Calculated properties

- K₃BP₂ (C2/c, #15): hybrid DFT (HSE06) theoretical band gap Eg 2.41 eV